crystal	system	functional	remark	work function [eV]
TaZrSe$_{4}$	2D sheet, both in-plane lattice constants changed by +3.2%	DFT (PBE)	-	4.95
SnSeTe	2D sheet	DFT (PBE)	doubtful	5.33
ReMoS$_{4}$	2D sheet, both in-plane lattice constants changed by -0.8%	DFT (PBEsol)	-	4.38
Fe$_{2}$PCl	2D sheet	DFT (PBEsol)	doubtful	5.49
ordered VTe$_{1.5}$S$_{0.5}$	2D sheet	PW91	doubtful	4.89
CuSn3O4	sheet, +6% uniaxial strain in its plane, at right angles to a shortest lattice vector, other dimensions held	PBEsol+D3	doubtful	4.66
SnWS$_{3}$Se	2D sheet	DFT (PBEsol)	doubtful	5.85
NbWTe4	two-dimensional crystal, +1% biaxial strain in its plane	DFT (LDA)	-	5.24
tantalum iridium telluride	2D sheet, both in-plane lattice constants changed by -0.5%	DFT (r2SCAN)	-	4.50
SnTiS2Se2	sheet	DFT (LDA)	doubtful	6.21
ordered Ti$_{0.5}$Hf$_{0.5}$SSe	2D sheet	DFT (PBEsol)	-	5.53
ordered NbS$_{0.5}$Se$_{1.5}$	2D sheet, in the unit cell of Mo$_{2}$SSe$_{3}$	DFT (PBE)	doubtful	5.51
ordered HfS$_{0.75}$Te$_{0.75}$Se$_{0.5}$	2D sheet, both in-plane lattice constants changed by -2%	hybrid DFT (HSE06)	doubtful: the step to a band edge, which was taken from another method's bands, may not hold here	5.01
MoSnNb$_{2}$S$_{8}$	2D sheet	revPBE	-	5.87
ReSeTe	2D sheet	DFT (PBE)	doubtful	4.16
TiSSe	2D sheet	DFT (r2SCAN)	doubtful	5.48
cupric oxide	2D sheet	rSCAN	-	4.90
carbon	2D sheet, +1.2% in-plane uniaxial strain perpendicular to the shortest lattice vector	DFT (PBE)	doubtful	4.28
Re$_{3}$S$_{4}$Se$_{2}$	2D sheet	DFT (PBEsol)	-	4.26
VSSe	sheet	DFT (PBEsol)	-	5.20
antimony	2D sheet	PBEsol+D3(BJ)	-	3.87
WTaS$_{4}$	2D sheet, +1.5% in-plane uniaxial strain perpendicular to the shortest lattice vector	DFT (PBE)	-	5.81
VMn$_{2}$SbTe$_{5}$	2D sheet, both in-plane lattice constants changed by +1%	DFT (PBE)	doubtful	4.89
PtSTe	2D sheet	DFT (PBE)	doubtful	3.96
GeSc$_{2}$SeTe$_{3}$	2D sheet	WC	doubtful	4.72
Re2SSe3	sheet	DFT (PBEsol)	doubtful	4.42
HfMoTe4	sheet, on the lattice of TiMoTe4	DFT (PBEsol)	-	4.75
VS2	sheet, +3% uniaxial strain in its plane, at right angles to a shortest lattice vector	revPBE	-	5.52
In$_{6}$GeSSe$_{4}$	2D sheet	hybrid DFT (HSE06)	doubtful: this k-mesh is coarse for a metal	4.28
CdO	sheet	DFT (PBE)	-	4.30
NiFePBr	sheet, -1.6% uniaxial strain in its plane, at right angles to a shortest lattice vector	DFT (r2SCAN)	doubtful	4.89
niobium disulfide	2D sheet, in the unit cell of HfS$_{2}$	DFT (PBEsol)	-	5.55